At the r²SCAN level, the complex formed by an Al-on-Hf substitution and an O vacancy defect in ferroelectric orthorhombic HfO2 (in its lowest form at each charge) (remark: the supercell may bias an open shell's anisotropy; not checked against measurements) shows a dE_f/dε for biaxial strain in the (001) plane, tension positive, q = 0 of 75 meV/% and a strain coefficient of the formation energy for uniaxial stress along [100], tension positive, charge state q = 0 of 6 meV/%.
According to r²SCAN, an O atom (bonded to 1 Ga and 2 Zn; 3.39 Å from the defect) at interstitial H (charge -1; as a hydroxyl; nearest metals In at 2.5 Å, Ga at 2.5 Å, Ga at 2.6 Å, Zn at 2.6 Å and In at 3.1 Å) in amorphous InGaZnO4 of low density (5.53 g/cm³) (remark: not checked against measurements; a learned potential made the glass; metals trap two of the electrons, and in HSE06 such forms are almost never as stable as charge +1; includes a lasting rearrangement of the glass; without the cell's charged background, about 0.2 eV higher per unit of positive charge; with the core hole its sign may differ) has an initial-state chemical shift of the O 1s binding energy from its mean in the defect-free film of -0.20 eV and an O 1s BE shift (initial state only, same atom, defective minus pristine) of -0.08 eV.
According to PBEsol on HSE06 geometries, an O vacancy (charge +2; 0.5 Å into the monoclinic HfO2 from the interface; nearest its centre are O at 2.1 Å, Hf at 2.3 Å and Hf at 2.5 Å) in a stack of monoclinic HfO2(001) slab supported on non-crystalline SiO2 (remark: atoms' shifts narrowly missed their lab check; one small model of the interface; atoms move off their sites) has an initial-state shift in the 2p binding energy of one silicon atom caused by the defect centered 2.8 Å away of 0.76 eV, an initial-state shift in the 1s binding energy of one oxygen atom caused by the defect centered 2.8 Å away of 0.58 eV, an initial-state shift in the 1s binding energy of one oxygen atom caused by the defect centered 2.9 Å away of 0.47 eV, an initial-state contribution to the defect-induced O 1s binding-energy shift ΔEB of an individual atom 3.0 Å from the defect center (algebraically lower of 2 distinct shifts at that distance) of 0.12 eV, an initial-state O 1s core-electron binding energy shift (ΔCEBE) induced by the defect on one atom lying 3.0 Å from its centre, the higher in value of 2 classes at that radius of 0.46 eV and an initial-state shift in the 1s binding energy of one oxygen atom caused by the defect centered 3.1 Å away of 0.50 eV.
At the PBE0-D3(BJ)/SMD//B3LYP-D4 level, the aqueous cleavage of the Al-O bond of Al(OH)F(H2O)-OAl(OH)2(H2O) (a cluster model of Al2O3) by HF2⁻ (3 further explicit waters, etchant at 1 mol/L, a path on which the metal first binds the new group) (remark: this method missed its lab check; the metal has fewer neighbors than in many solids, so may react far more easily than its film; the metal may hold too few waters; ωB97M-V's barriers on metals are below measured ones; forms with a further bridge, which can be much lower, were left out) shows a Gibbs energy of activation at 25 °C taken as the largest increase from the reactants or any preceding minimum of 35.2 kJ mol⁻¹ and a log10(k_Eyring/s⁻¹) per bond at 25 °C with 1 mol/L etchant of 6.6.
According to r2SCAN+rVV10//rev-vdW-DF2, the reaction Sc(MeCp)3(g) + 3 AlH3(N(CH3)3)(g) → Al3Sc(s) + 3 cyclo[C(CH2)CHCHCHCH](g) + 3 N(CH3)3(g) + 6 H2(g) (remark: this method missed its lab check, putting depositions too far uphill) has an electronic contribution to the reaction energy of 6.20 eV, a reaction free energy at 200 °C with each gas at 1 bar of 0.61 eV, a reaction free energy at 300 °C with each gas at 1 bar of -0.41 eV and a reaction free energy at 400 °C with each gas at 1 bar of -1.44 eV.
At the RPBE//rev-vdW-DF2 level, Ru(Me-amd) adsorbed on Al-terminated RuAl(100) (Me-amd: N,N'-dimethylacetamidinate) (remark: the same calculation in rev-vdW-DF2 missed its lab check) shows a formation energy w.r.t. Ru(s) + CH4(g) + NH3(g) + H2(g) of 6.08 eV.
At the a collision-limit estimate on ωB97M-V//PBE0-D3(BJ) level, the gas-phase reaction SeH(OSiMe3) → SeH + OSiMe3 (remark: not checked against measurements) shows an upper bound on log10(k∞/s⁻¹) at 200 °C of -11.0, an upper bound on log10(k∞/s⁻¹) at 300 °C of -6.0 and an upper bound on log10(k∞/s⁻¹) at 400 °C of -2.5.
According to transition-state theory on HSE06-D3(BJ)//r2SCAN+rVV10, the reaction N-H* + Hf(NMe2)4 → N-Hf(NMe2)3* + HNMe2 (Hf(NMe2)4 = tetrakis(dimethylamido)hafnium) on a-Si3N4 slab terminated by NH2 (4.3 nm⁻²) and NH (4.3 nm⁻²) (1.16 nm² cell, gas at 10 Pa) (remark: r2SCAN+rVV10 missed its lab check on sticking probabilities; crowded by its periodic images; its edge-sharing tetrahedra may be unusually reactive; one patch of a glass that a learned potential made; the slab has a lower form) has a base-10 logarithm of the reactive sticking coefficient, 250 °C of -2.0.
At the HSE06-D3(BJ)//r2SCAN+rVV10 level, an inhibitor layer of aniline (bound by aniline + OH* → C6H6N* + H2O) on OH-terminated hexagonal La2O3(0001) at a coverage of 10.0 OH nm⁻² (1.20 nm² cell) (remark: r2SCAN+rVV10 missed its lab check on layers' densities and losses; sensitive to the site; the full layer is unfavourable at 200 °C and 100 Pa; the slab has a lower form) shows a θ_sat, until sites run out or further molecules gain over 0.6 eV less than the first of 3.3 molecules per nm².
At the HSE06 + Boltzmann transport with a constant mean free path level, HfOs2 (space group P63/mmc) (r2SCAN structure) (remark: the same calculation in r2SCAN missed its lab check) shows a 295 K Hall concentration (unsigned, from the mean Hall coefficient) of 7.01 ×10²² cm⁻³ and a Hall-effect mobility at 295 K per nm of carrier mean free path of 0.541 cm2/V·s.
At the HSE06 ΔSCF on r2SCAN geometries level, Mg on In's site next to a vacancy of O in bixbyite In2O3 (space group Ia-3) (charge +1, on the In site with 6 O at 2.13 to 2.23 Å, atom: Mg with 5 O at 2.01 to 2.13 Å, part of the defect) (remark: such values missed their lab check, which had only other elements; the frozen core may make Mg's shifts 10 to 20% too large) shows a Mg 2p core-level shift with respect to Mg_In in the -1 charge state of 0.81 eV.
At the DD-RSH-CAM level, Mn at a substitutional site in Ge (remark: a charge may not be stable; a further charge may be stable; this method missed its lab check) shows a lowest stable charge state of -2 e.
According to HSE, a Ge-on-S substitution in tungstenite (WS2) (space group P6_3/mmc) has a max. stable charge state q of 0.00 e and a lowest stable charge state of -2 e.
According to r²SCAN, interstitial H in amorphous In-Ga oxide (In:Ga = 3:1) (charge -1, with H bonded to In at 1.82 Å, In at 1.86 Å, and 2.49 Å from the nearest O) (remark: a learned potential made the glass; this method's wavenumbers just missed their lab check) has a highest-frequency H vibrational mode (harmonic) of 1768 cm^-1 and a net charge on H by Bader partitioning of -0.42 e.
At the r2SCAN + a Boltzmann size-effect model level, intermetallic Au2ScAl (space group Fm-3m) ((111) top surface, current along [10-1], single crystal with fully diffuse surfaces) (remark: not checked against measurements; its bulk resistivity comes from a calculation that missed its lab check; the phonons aren't converged; the lattice has imaginary phonons at 295 K in one or more functionals) shows a ρ(295 K) of a square wire, w = h = 5 nm of 66.1 uOhm cm, a ρ(295 K) of a square wire, w = h = 10 nm of 53.6 uOhm cm and a ρ(295 K) of a square wire, w = h = 20 nm of 47.7 uOhm cm.
At the ωB97M-V//r2SCAN+rVV10 level, the etch step (*Si)2(*SiH)Si(OH) + HF(g) → (*Si)2(*SiH)SiF + H2O(g) (HF replacing OH) on Si(100)-(2×1), with one OH and one H on each dimer, and every OH on the same side of the row (1.18 nm² cell) (remark: r2SCAN+rVV10 missed its lab check on barriers) shows an activation barrier relative to the adsorbed state of 0.88 eV, a relative energy of the transition state, with the separated reactants as zero of 0.22 eV and an Ea,rev (from the adsorbed products) of 0.97 eV.
At the transition-state theory on rev-vdW-DF2//r2SCAN+rVV10 level, the reaction O-H* + MoOCl4 → O-MoOCl3* + HCl at a full inhibitor layer of ethanol (bound by EtOH + OH* → C2H5O* + H2O; 3.4 per nm²) on amorphous SiO2 film surface with an areal OH density of 4.1/nm² (1.45 nm² cell, gas at 10 Pa) (remark: not checked against measurements; one patch of a glass that a learned potential made; the slab has a lower form; with estimated vibrations) shows a common logarithm of the net per-site reaction rate in s⁻¹ at 250 °C, competition from other reactions ignored of -13.0, a common logarithm of the net per-site reaction rate in s⁻¹ at 400 °C, competition from other reactions ignored of -10.3 and a common logarithm of the net per-site reaction rate in s⁻¹ at 550 °C, competition from other reactions ignored of -8.6.
At the harmonic transition-state theory on rev-vdW-DF2 level, CH2CH(a) → CH2(a) + CH(a) on the molybdenum (111) surface (remark: this method missed its lab check on barriers) shows a base-10 logarithm of the forward reaction rate constant in s⁻¹ at 200 °C of 7.5, a base-10 logarithm of the forward reaction rate constant in s⁻¹ at 300 °C of 8.5, a base-10 logarithm of the forward reaction rate constant in s⁻¹ at 400 °C of 9.2 and a log10(k_rev/s⁻¹) at 300 °C, per site at unit coverages of 5.1.
According to r2SCAN on r2SCAN+rVV10 geometries, a surface O atom (bonded to 3 Mg, and to Mo of the adsorbate; level with the adsorbate-free surface's top heavy atom) beside the adsorbed product of the step O-H* + MoO2Cl2 → O-MoO2Cl* + HCl on hydroxyl-terminated MgO(111) with 13.1 bridging OH groups per square nanometer (coverage 1.09 per nm²) (remark: the product may have lower forms) has a Bader charge on O in the ground state of -1.27 e and a final-state partial charge on O from Bader analysis, including the charge of the core hole of -0.79 e.
At the harmonic transition-state theory on optB88-vdW//rev-vdW-DF2 level, SiBr2Cl(ads) → SiBr2(ads) + Cl(ads) on TiSi(210) (Si termination, b < c < a setting) (remark: the same calculation in rev-vdW-DF2 missed its lab check on barriers) shows a base-10 logarithm of the forward reaction rate constant in s⁻¹ at 200 °C of 10.8, a base-10 logarithm of the forward reaction rate constant in s⁻¹ at 300 °C of 11.1, a base-10 logarithm of the forward reaction rate constant in s⁻¹ at 400 °C of 11.4 and a log10(k_rev/s⁻¹) at 300 °C, per site at unit coverages of 9.1.
According to r2SCAN on r2SCAN+rVV10 geometries, an N atom (bonded to H and 2 C, and to Ru of the surface) of intact adsorbed imidazole on clean Ru(0001) surface (coverage 0.99 per nm²) has a Bader charge on N in the ground state of -1.19 e, a final-state partial charge on N from Bader analysis, including the charge of the core hole of -1.19 e and an adsorbate Bader electron gain in the core-hole state (overstates charge transfer) of 0.76.
At the r²SCAN level, the complex formed by a Si-on-C antisite and a C vacancy defect in 4H-SiC (space group P6_3mc) (4H polytype, charge 0, on the C site with 4 Si at 1.89 Å and the C site with 4 Si at 1.88 to 1.90 Å) (remark: such values missed their lab check; the frozen core may make Si's shifts 10 to 20% too large) shows an initial-state Si 2p core-level binding-energy shift relative to the perfect crystal (single atom 1.4 Å from the defect center, lower value of the 2 inequivalent sites at that distance) of -2.34 eV, an initial-state chemical shift of the silicon 2p binding energy, referenced to the perfect lattice, for the atom with the higher value of 2 distinct kinds lying 1.4 Å from the centre of the defect of -0.52 eV, a mean initial-state Si 2p binding energy shift of 2 atoms at 2.3 Å from the defect centre, relative to the pristine crystal of 0.22 eV, a mean initial-state Si 2p binding energy shift of 2 atoms at 2.7 Å from the defect centre, relative to the pristine crystal of -0.54 eV, a ΔEB(Si 2p) w.r.t. perfect bulk (initial-state approx., 1 atom, 3.1 Å from defect center) of 0.16 eV and a ΔEB(Si 2p) w.r.t. perfect bulk (initial-state approx., 1 atom, 3.5 Å from defect center) of -0.38 eV.
At the optB88-vdW//r2SCAN+rVV10 level, the reaction HfCp(OMe)3 → HfC8H14O3(H)* (in which the surface's O-H bond parts, with what it took from the surface in brackets; HfCp(OMe)3 = (cyclopentadienyl)trimethoxohafnium) on amorphous Ta2O5 film surface with an areal OH density of 4.7/nm² (1.27 nm² cell) (remark: r2SCAN+rVV10 missed its lab check on barriers; from a constrained structure, not a true saddle; one patch of a glass that a learned potential made; the slab has a lower form) shows a transition-state level, with the zero of energy at the separated reactants of -2.22 eV.
At the ωB97M-V//ωB97X-D3(BJ) level, the gas-phase dissociative ionization e⁻ + Zr(CH2SiMe3)Cl3 → Zr(CH2SiMe3)Cl2⁺ (rearranged) + Cl + 2 e⁻ (remark: not checked against measurements) shows an Eth (thermochemical, 0 K) of 11.06 eV.